DFT results

Task: estimate the HSE06 ΔSCF on r2SCAN+rVV10 geometries result for a surface Ti atom (bonded to 5 O, and to O of the adsorbate; 1.5 Å below the adsorbate-free surface's top heavy atom) beside the adsorbed product of the step O-Ti(OiPr)3* + H2O → O-Ti(OH)(OiPr)2* + iPrOH (earlier: Ti(OiPr)4 binds at O-H and loses OiPr as iPrOH) on hydroxylated (001) face of anatase-phase TiO2 bearing 4.7 terminal OH groups per square nanometer (surface concentration Γ = 0.78 nm⁻²) (remark: its lab check passed, but had no case like this; the real surface's full reconstruction is left out; the product may have lower forms; less sure for a transition metal in a compound).
Answer: ΔEB(Ti 2p3/2) relative to the substrate line -0.22 eV

Q: What does RPBE ΔSCF on r2SCAN+rVV10 geometries give for a surface Ti atom (bonded to 8 Si, and to N of the adsorbate; level with the adsorbate-free surface's top heavy atom) beside intact adsorbed N2H4 on bare C54-TiSi2(001) (coverage 0.64 per nm²) (remark: its lab check passed, but had no case like this; the thin slab distorts; the surface is metastable, as it has a lower form)?
A: The ΔEB(Ti 2p3/2) relative to the substrate line is 0.58 eV.

Q: What does PBEsol ΔSCF on r2SCAN+rVV10 geometries give for a surface Ti atom (bonded to 5 N and H; 0.1 Å below the adsorbate-free surface's top heavy atom) beside intact adsorbed Ta(NMe2)5 on clean TiN(100) slab (surface concentration Γ = 0.86 nm⁻²) (remark: its lab check passed, but had no case like this)?
A: The ΔEB(Ti 2p3/2) relative to the substrate line is -0.02 eV.

Q: What does RPBE ΔSCF on r2SCAN+rVV10 geometries give for a Ti atom (in Cl3Ti; bonded to 3 Cl, and to 2 O and Ru of the surface) of the adsorbed product of the step TiCl4 → TiCl3* + Cl* on Ru(0001) with one hcp-bound O atom per four top-layer Ru atoms (2×2 periodicity) (surface concentration Γ = 0.99 nm⁻²) (remark: not checked against measurements; the product may have lower forms; less sure for a transition metal in a compound)?
A: The titanium 2p3/2 core-electron binding energy shift (ΔCEBE) from Ti bonded to 4 Cl in gaseous TiCl4, after addition of the work function of the surface without adsorbate is -4.14 eV.

Q: What does HSE06 ΔSCF on r2SCAN+rVV10 geometries give for a Ti atom (bonded to 4 Br, and to O of the surface) of intact adsorbed TiBr4 on α-cristobalite SiO2(101) slab with single (Q3) silanols at a coverage of 4.9 nm⁻² (surface concentration Γ = 0.61 nm⁻²) (remark: not checked against measurements; less sure for a transition metal in a compound)?
A: The XPS chemical shift of Ti 2p3/2 vs. Ti bonded to 4 Br in TiBr4(g) is -0.57 eV.